First-principles data

Compound; Symmetry; Case; Method; Remark; Result
triclinic BaV₈O₂₁; P1̄, No. 2; Pd substituting for vanadium (Pd_V); r²SCAN, against HSE06's band edges; -; "position of the defect's donor level below E_CBM 0.82 eV; acceptor energy level E_A measured from the top of the valence band 1.97 eV; deepest defect energy level (above the VBM or below the CBM, whichever is closer) 0.99 eV; photon energy ħω_max at the maximum of the defect emission band 0.00 eV; defect capture barrier E_b (classical) 0.00 eV"
rhombohedral La₄Ti₃O₁₂; R3̄, No. 148; N in an interstitial position (Nᵢ); r²SCAN, against HSE06's band edges; -; "position of the defect's donor level below E_CBM 2.34 eV; acceptor energy level E_A measured from the top of the valence band 2.24 eV; deepest defect energy level (above the VBM or below the CBM, whichever is closer) 2.24 eV"
monoclinic Cd₂Sn₂Sb₃As; C2, No. 5; Zn in an interstitial position (Znᵢ); a hydrogen-like model (on r²SCAN+rVV10's band mass); a hydrogen-like estimate; "position of the defect's donor level below E_CBM 0.00 eV; deepest defect energy level (above the VBM or below the CBM, whichever is closer) 0.01 eV"
chalcopyrite cadmium germanium arsenide; I4̄2d, No. 122; H in an interstitial position (Hᵢ); a hydrogen-like model (on r²SCAN's band mass); a hydrogen-like estimate; "position of the defect's donor level below E_CBM 0.00 eV; deepest defect energy level (above the VBM or below the CBM, whichever is closer) 0.00 eV"